Relaxed structures from a DFT study of N on O's site in MgO (Fm-3m)

They can include metastable forms and reference structures, such as a clean host or a free molecule. Learned potentials proposed many of the starting structures, and made any amorphous part.

A periodic cell (Mg80NO79, charge +1, net moment 2 μB), relaxed in HSE06:
160
Lattice="4.2038 8.4076 -8.4076 8.4076 8.4076 4.2038 8.4076 -8.4076 4.2038" pbc="T T T"
Mg 4.207 8.403 -8.403
Mg 4.06 6.306 -6.307
N 6.306 6.306 -6.307
O 8.397 8.388 -6.3
Mg 6.307 8.514 -6.265
O 8.402 2.109 -4.211
Mg 10.51 2.102 -4.205
O 12.619 2.096 -4.199
O 2.108 4.207 -4.209
Mg 4.207 4.208 -4.21
O 6.305 4.244 -4.246
Mg 8.405 4.208 -4.211
O 10.508 4.207 -4.211
O 4.216 6.312 -4.226
O 8.396 6.312 -4.225
Mg 10.532 6.307 -4.192
O 6.306 8.429 -4.184
Mg 8.413 8.417 -4.196
O 10.51 8.405 -4.207
O 8.409 10.511 -4.206
Mg 10.51 10.51 -4.205
O 10.51 12.614 -4.203
O 12.624 14.707 -4.185
Mg 6.306 6.348 -4.101
Mg 6.303 0.002 -2.103
O 8.4 0.005 -2.104
Mg 10.487 0.013 -2.104
O 12.623 -0.019 -2.097
O 2.107 2.094 -2.095
Mg 4.204 2.102 -2.103
O 6.302 2.11 -2.111
Mg 8.402 2.106 -2.106
O 10.509 2.101 -2.107
Mg 12.603 2.119 -2.102
O 14.715 2.12 -2.098
O 4.21 4.209 -2.109
Mg 6.304 4.204 -2.093
O 8.4 4.21 -2.112
Mg 10.507 4.205 -2.106
O 12.61 4.206 -2.106
Mg 14.714 4.213 -2.102
O 6.306 6.311 -2.086
Mg 8.416 6.309 -2.089
O 10.506 6.306 -2.107
Mg 12.615 6.306 -2.102
O 14.714 6.306 -2.103
O 8.409 8.407 -2.102
Mg 10.511 8.408 -2.102
O 12.61 8.405 -2.104
Mg 14.713 8.399 -2.105
Mg 8.408 10.51 -2.099
O 10.512 10.512 -2.103
Mg 12.603 10.493 -2.106
O 14.713 10.492 -2.108
Mg 14.714 12.505 -2.145
Mg 10.489 12.598 -2.105
O 12.623 12.631 -2.11
Mg 6.326 -2.103 -0.012
O 8.408 -2.102 -0.001
Mg 10.491 -2.101 0.009
O 2.103 -0.04 0.039
Mg 4.202 -0.004 0.004
O 6.301 -0.003 0.003
Mg 8.406 0.003 -0.003
O 10.51 -0.003 -0.007
Mg 12.607 0.01 0.007
Mg 2.104 2.114 -0.001
O 4.2 2.097 0.004
Mg 6.304 2.102 -0.002
O 8.404 2.103 -0.005
Mg 10.507 2.101 -0.005
O 12.611 2.103 -0.005
Mg 14.714 2.122 0.018
Mg 4.205 4.206 0.001
O 6.304 4.203 -0.001
Mg 8.405 4.202 -0.004
O 10.507 4.201 -0.008
Mg 12.611 4.206 -0.005
O 14.713 4.207 0.002
Mg 16.812 4.206 -0.001
Mg 6.305 6.308 0.006
O 8.408 6.306 -0.001
Mg 10.512 6.304 -0.008
O 12.611 6.305 -0.004
Mg 14.713 6.306 -0.004
O 16.811 6.306 -0.002
Mg 18.896 6.304 -0.014
Mg 8.411 8.409 0.001
O 10.512 8.408 -0.002
Mg 12.612 8.406 -0.003
O 14.71 8.407 0
Mg 16.81 8.407 -0.002
O 18.92 8.404 0.004
Mg 10.512 10.509 0
O 12.617 10.515 -0.006
Mg 14.712 10.498 -0.001
O 4.193 -4.184 2.095
Mg 6.329 -4.217 2.101
O 8.416 -4.208 2.102
Mg 10.514 -4.205 2.101
Mg 4.349 -2.102 2.101
O 6.338 -2.102 2.102
Mg 8.419 -2.102 2.103
O 10.515 -2.102 2.096
Mg 12.603 -2.099 2.116
Mg 6.327 0.013 2.102
O 8.412 0.002 2.099
Mg 10.51 0 2.098
O 12.613 -0.002 2.102
Mg 14.714 0.02 2.121
Mg 4.214 2.118 2.103
O 6.304 2.1 2.101
Mg 8.409 2.102 2.097
O 10.511 2.096 2.092
Mg 12.612 2.102 2.101
O 14.713 2.108 2.109
O 4.206 4.206 2.102
Mg 6.306 4.204 2.099
O 8.407 4.205 2.099
Mg 10.51 4.184 2.08
O 12.611 4.206 2.1
Mg 14.714 4.204 2.103
O 16.812 4.202 2.102
O 6.31 6.306 2.105
Mg 8.4 6.303 2.086
O 10.511 6.3 2.084
Mg 12.621 6.303 2.085
O 14.709 6.306 2.105
Mg 16.805 6.306 2.098
O 18.885 6.306 2.1
O 8.416 8.402 2.11
Mg 10.512 8.408 2.09
O 12.607 8.403 2.107
Mg 10.511 6.263 4.098
Mg 8.414 -4.203 4.203
O 10.514 -4.203 4.201
O 8.413 -2.102 4.203
Mg 10.511 -2.102 4.205
O 12.613 -2.101 4.205
Mg 8.411 -0.002 4.203
O 10.511 -0.003 4.2
Mg 12.613 -0.002 4.206
O 14.717 0.003 4.21
O 8.407 2.101 4.203
Mg 10.51 2.082 4.183
O 12.613 2.101 4.206
Mg 14.717 2.103 4.207
O 16.819 2.101 4.207
Mg 8.403 4.195 4.193
O 10.51 4.183 4.182
Mg 12.617 4.195 4.195
O 14.714 4.207 4.209
Mg 16.818 4.201 4.204
O 12.601 6.299 4.223
Mg 12.609 -2.101 6.304
O 12.614 -0.002 6.307
Mg 14.716 -0.001 6.308
Mg 12.621 2.086 6.303
O 14.715 2.103 6.309
Mg 16.821 2.098 6.308

A periodic cell (Mg80NO79, net moment 1 μB), relaxed in HSE06:
160
Lattice="4.2038 8.4076 -8.4076 8.4076 8.4076 4.2038 8.4076 -8.4076 4.2038" pbc="T T T"
Mg 4.201 6.301 -6.302
O 6.303 6.311 -6.309
Mg 6.3 8.408 -6.307
Mg 12.568 0 -4.162
O 8.402 2.105 -4.202
Mg 10.504 2.108 -4.2
O 12.605 2.113 -4.188
O 2.105 4.207 -4.205
Mg 4.206 4.206 -4.204
O 6.306 4.208 -4.205
Mg 8.406 4.206 -4.205
O 10.507 4.207 -4.204
Mg 12.611 4.206 -4.202
O 4.205 6.308 -4.202
Mg 6.306 6.308 -4.205
O 8.407 6.308 -4.207
Mg 10.51 6.305 -4.207
O 6.306 8.407 -4.205
Mg 8.408 8.407 -4.208
O 10.511 8.407 -4.21
O 8.407 10.507 -4.207
Mg 10.51 10.51 -4.207
O 10.507 12.608 -4.204
Mg 12.611 12.609 -4.202
O 12.605 14.702 -4.189
Mg 6.305 0 -2.1
O 8.399 0 -2.093
Mg 10.496 0 -2.089
O 12.605 0 -2.094
O 2.119 2.114 -2.109
Mg 4.209 2.109 -2.104
O 6.305 2.104 -2.101
Mg 8.405 2.104 -2.1
O 10.506 2.103 -2.097
Mg 12.609 2.107 -2.098
O 14.711 2.097 -2.105
O 4.209 4.209 -2.102
Mg 6.307 4.207 -2.101
O 8.407 4.202 -2.105
Mg 10.51 4.204 -2.103
O 12.612 4.205 -2.1
Mg 14.712 4.2 -2.105
O 6.309 6.311 -2.1
Mg 8.411 6.301 -2.108
O 10.514 6.304 -2.108
Mg 12.615 6.304 -2.105
O 14.714 6.304 -2.104
Mg 16.81 6.299 -2.101
Mg 6.313 8.407 -2.102
O 8.415 8.407 -2.111
Mg 10.524 8.407 -2.116
O 12.621 8.407 -2.112
Mg 14.715 8.407 -2.105
O 16.808 8.407 -2.097
Mg 8.411 10.514 -2.107
O 10.514 10.511 -2.108
Mg 12.615 10.511 -2.105
O 14.715 10.511 -2.104
Mg 16.81 10.516 -2.101
Mg 10.51 12.611 -2.103
O 12.612 12.61 -2.1
Mg 14.712 12.615 -2.105
Mg 6.305 -2.102 0
O 8.407 -2.102 0.001
Mg 10.51 -2.102 0.002
O 2.074 0 -0.029
Mg 4.202 0 -0.006
O 6.303 0 0.001
Mg 8.404 0 0.003
O 10.509 0 0.005
Mg 12.612 0 0.003
Mg 2.093 2.099 -0.01
O 4.201 2.098 -0.002
Mg 6.305 2.102 0
O 8.407 2.102 0.001
Mg 10.51 2.102 0.002
O 12.613 2.1 0.002
Mg 14.714 2.099 -0.001
Mg 4.204 4.204 -0.001
O 6.306 4.203 0
Mg 8.409 4.202 -0.003
O 10.513 4.2 -0.002
Mg 12.614 4.202 0
O 14.714 4.199 -0.001
Mg 16.813 4.202 -0.001
Mg 6.315 6.308 0.008
O 8.415 6.294 -0.017
Mg 10.515 6.299 -0.006
O 12.618 6.303 -0.004
Mg 14.714 6.301 -0.001
O 16.809 6.303 0.002
Mg 18.912 6.299 0.004
Mg 8.452 8.407 -0.043
O 10.542 8.408 -0.032
Mg 12.624 8.408 -0.014
O 14.714 8.407 -0.001
Mg 16.803 8.407 0.012
O 18.886 8.408 0.03
Mg 10.515 10.516 -0.005
O 12.618 10.512 -0.004
Mg 14.714 10.514 -0.001
O 4.199 -4.199 2.1
Mg 6.302 -4.201 2.102
O 8.408 -4.201 2.101
Mg 10.514 -4.201 2.1
Mg 4.2 -2.101 2.098
O 6.304 -2.101 2.1
Mg 8.408 -2.102 2.101
O 10.512 -2.1 2.102
Mg 12.616 -2.101 2.104
O 4.196 0 2.094
Mg 6.304 0 2.099
O 8.408 0 2.101
Mg 10.512 0 2.103
O 12.62 0 2.108
Mg 4.2 2.1 2.098
O 6.304 2.1 2.1
Mg 8.408 2.102 2.101
O 10.512 2.1 2.102
Mg 12.616 2.1 2.104
O 14.716 2.097 2.104
O 4.199 4.198 2.1
Mg 6.302 4.201 2.102
O 8.408 4.201 2.101
Mg 10.514 4.201 2.1
O 12.616 4.199 2.102
Mg 14.715 4.2 2.103
O 16.815 4.205 2.099
O 6.289 6.294 2.108
Mg 8.408 6.288 2.101
O 10.526 6.294 2.095
Mg 12.617 6.299 2.099
O 14.713 6.304 2.102
Mg 16.813 6.304 2.104
O 18.913 6.304 2.107
N 8.408 8.407 2.101
Mg 10.553 8.408 2.058
O 12.619 8.408 2.096
O 10.51 -4.203 4.202
O 8.409 -2.102 4.201
Mg 10.511 -2.102 4.202
O 12.615 -2.098 4.205
Mg 8.411 0 4.199
O 10.513 0 4.202
Mg 12.613 0 4.208
O 14.742 0 4.232
O 8.409 2.102 4.201
Mg 10.511 2.102 4.202
O 12.615 2.098 4.205
Mg 14.723 2.099 4.212
O 16.822 2.113 4.187
O 10.51 4.203 4.202
Mg 12.612 4.204 4.203
O 14.713 4.205 4.204
Mg 16.817 4.206 4.201
Mg 10.501 6.308 4.194
O 12.609 6.309 4.201
Mg 14.671 0 6.348
O 14.697 2.113 6.311
Mg 16.816 2.119 6.305

A periodic cell (Mg80NO79, charge -1), relaxed in HSE06:
160
Lattice="4.2038 8.4076 -8.4076 8.4076 8.4076 4.2038 8.4076 -8.4076 4.2038" pbc="T T T"
O 8.401 4.211 -6.305
Mg 4.204 6.307 -6.31
O 6.309 6.303 -6.299
Mg 6.304 8.408 -6.309
O 8.416 8.408 -6.296
O 8.401 12.604 -6.305
O 8.401 2.104 -4.202
Mg 10.515 2.096 -4.21
O 12.611 2.136 -4.17
O 2.105 4.209 -4.208
Mg 4.204 4.202 -4.204
O 6.306 4.204 -4.204
Mg 8.409 4.202 -4.205
O 10.507 4.209 -4.201
O 4.203 6.306 -4.206
Mg 6.306 6.305 -4.204
O 8.409 6.306 -4.203
Mg 10.511 6.304 -4.202
O 6.306 8.407 -4.205
Mg 8.409 8.407 -4.2
O 10.514 8.408 -4.204
O 8.409 10.509 -4.203
Mg 10.511 10.511 -4.202
O 10.507 12.605 -4.201
O 12.612 14.679 -4.17
Mg 6.302 0 -2.102
O 8.398 0 -2.094
Mg 10.51 0 -2.107
O 12.61 0 -2.1
O 2.136 2.136 -2.102
Mg 4.201 2.1 -2.102
O 6.305 2.101 -2.102
Mg 8.408 2.101 -2.104
O 10.505 2.104 -2.097
Mg 12.611 2.1 -2.106
O 14.716 2.104 -2.095
O 4.211 4.211 -2.104
Mg 6.307 4.205 -2.102
O 8.407 4.197 -2.109
Mg 10.51 4.204 -2.102
O 12.613 4.211 -2.096
Mg 14.713 4.202 -2.103
O 6.303 6.303 -2.11
Mg 8.409 6.307 -2.099
O 10.515 6.303 -2.109
Mg 12.612 6.306 -2.101
O 14.715 6.306 -2.104
Mg 6.308 8.408 -2.1
O 8.409 8.408 -2.106
Mg 10.51 8.408 -2.098
O 12.622 8.408 -2.111
Mg 14.718 8.408 -2.103
Mg 8.409 10.508 -2.099
O 10.515 10.512 -2.108
Mg 12.612 10.509 -2.101
O 14.715 10.509 -2.103
Mg 10.51 12.611 -2.103
O 12.613 12.604 -2.096
Mg 14.713 12.613 -2.103
Mg 6.304 -2.104 0
O 8.406 -2.101 0.001
Mg 10.509 -2.104 -0.003
O 2.136 0 0.035
Mg 4.2 0 -0.001
O 6.305 0 0.003
Mg 8.406 0 -0.001
O 10.506 0 -0.002
Mg 12.611 0 -0.005
Mg 2.097 2.096 -0.005
O 4.21 2.104 0.004
Mg 6.304 2.103 0
O 8.406 2.101 0.001
Mg 10.509 2.103 -0.003
O 12.611 2.101 -0.002
Mg 14.714 2.102 -0.001
Mg 4.204 4.204 -0.001
O 6.303 4.198 -0.004
Mg 8.408 4.208 0.001
O 10.513 4.198 -0.004
Mg 12.611 4.205 0
O 14.714 4.204 -0.001
Mg 16.816 4.205 -0.001
Mg 6.312 6.311 0.005
O 8.408 6.272 -0.035
Mg 10.505 6.311 0.005
O 12.619 6.303 -0.004
Mg 14.714 6.305 -0.001
O 16.808 6.303 0.002
Mg 18.923 6.311 -0.006
Mg 8.408 8.408 0.048
O 10.545 8.407 -0.035
Mg 12.609 8.408 0.002
O 14.714 8.407 -0.001
Mg 16.818 8.408 -0.003
O 18.882 8.407 0.033
Mg 10.505 10.504 0.005
O 12.619 10.512 -0.004
Mg 14.714 10.51 -0.001
Mg 6.308 -4.208 2.102
O 8.408 -4.201 2.101
Mg 10.509 -4.208 2.101
Mg 4.203 -2.101 2.102
O 6.307 -2.101 2.103
Mg 8.408 -2.107 2.101
O 10.509 -2.101 2.099
Mg 12.614 -2.101 2.101
Mg 6.306 0 2.103
O 8.408 0 2.101
Mg 10.511 0 2.099
O 12.603 0 2.091
Mg 4.203 2.101 2.102
O 6.307 2.101 2.103
Mg 8.408 2.106 2.101
O 10.509 2.101 2.099
Mg 12.613 2.101 2.101
O 14.711 2.104 2.094
Mg 6.307 4.208 2.102
O 8.408 4.201 2.101
Mg 10.509 4.208 2.101
O 12.618 4.197 2.1
Mg 14.714 4.202 2.102
O 16.814 4.211 2.095
O 6.272 6.271 2.101
O 10.544 6.271 2.101
Mg 12.608 6.307 2.102
O 14.712 6.306 2.102
Mg 16.815 6.306 2.1
O 18.913 6.303 2.107
Mg 8.408 6.355 2.101
N 8.408 8.407 2.101
Mg 10.461 8.408 2.102
O 12.615 8.407 2.102
Mg 8.408 -4.208 4.202
O 10.513 -4.198 4.206
O 8.41 -2.101 4.202
Mg 10.512 -2.103 4.203
O 12.606 -2.105 4.198
Mg 8.41 0 4.204
O 10.511 0 4.199
Mg 12.617 0 4.204
O 14.679 0 4.168
O 8.41 2.101 4.202
Mg 10.512 2.103 4.203
O 12.606 2.104 4.198
Mg 14.72 2.096 4.208
O 16.816 2.136 4.169
Mg 8.408 4.208 4.202
O 10.513 4.198 4.206
Mg 12.612 4.204 4.203
O 14.71 4.209 4.2
Mg 16.815 4.199 4.205
Mg 10.504 6.311 4.198
O 12.618 6.303 4.208
Mg 8.408 8.408 4.154
Mg 12.616 -2.1 6.304
O 12.608 0 6.304
Mg 14.763 0 6.305
Mg 12.616 2.1 6.304
O 14.679 2.136 6.304
Mg 16.816 2.052 6.305
